First-principles data

Ti5P3 [P63/mcm], Ta substituting for Ti (5-fold site), 1 in 20; r2SCAN+SOC; average DOS within approximately ±0.4 eV of the Fermi level 0.783 states/eV per atom
Pd9Mn2Zr [P4/mmm], Ag substituting for Pd (Ag_{Pd}) (site 4 of 4), substitution level 1/18; DFT (PBEsol); average DOS within approximately ±0.4 eV of the Fermi level 0.664 states/eV per atom; spin polarization ratio near the Fermi energy 16.10 %; total spin magnetic moment of the cell 16.42 Bohr magnetons; largest single-site spin moment (m_max) 3.895 Bohr magnetons
PdCoSr2N [P4/mmm], Ba substituting for Sr (Ba_{Sr}), substitution level 1/12; hybrid DFT (HSE06); average DOS within approximately ±0.4 eV of the Fermi level 0.315 states/eV per atom
V5W11 [P4/mmm], neutral W vacancy (site 4 of 4), 32-atom cell; r2SCAN+SOC; average DOS within approximately ±0.4 eV of the Fermi level 0.626 states/eV per atom
GeSi4C4Sn [Cm]; DFT-LDA; average DOS within approximately ±0.4 eV of the Fermi level 0.108 states/eV per atom
Ni3CoFe [P3m1]; MS-B86bl; average DOS within approximately ±0.4 eV of the Fermi level 0.947 states/eV per atom; spin polarization ratio near the Fermi energy -65.93 %; largest single-site spin moment (m_max) 2.615 Bohr magnetons
Ta2ZrN4 [Cmcm], As substituting for N (As_{N}) (next to 4 Ta), As doping level: 6.25%; DFT (PBEsol) (remark: doubtful: the cell isn't fully relaxed); average DOS within approximately ±0.4 eV of the Fermi level 0.276 states/eV per atom
InAu12Mg3 [P4/mmm], Cd substituting for Au (Cd_{Au}) (site 4 of 5), substitution level 1/24; r2SCAN+D3(BJ)-ATM; average DOS within approximately ±0.4 eV of the Fermi level 0.309 states/eV per atom
Pd3ZrGe2 [Pmc21], Bi substituting for Ge (Bi_{Ge}) (next to 8 Pd and 1 Zr), substitution level 1/8; rMS-RPBEl; average DOS within approximately ±0.4 eV of the Fermi level 0.548 states/eV per atom
In2Ga13Al9N15P9 [P31m], far pair; OFR2; average DOS within approximately ±0.4 eV of the Fermi level 0.065 states/eV per atom
L12 Cu3Pd [Pm-3m], Li substituting for Pd (Li_{Pd}), substitution level 1/8; DFT (r2SCAN); average DOS within approximately ±0.4 eV of the Fermi level 0.312 states/eV per atom
Ni4La2Sb2CN [C2/m]; BEEF-vdW; average DOS within approximately ±0.4 eV of the Fermi level 0.759 states/eV per atom; alloy formation enthalpy from the Cmcm parent compounds LaNi2SbN and LaNi2SbC 3.721 meV/atom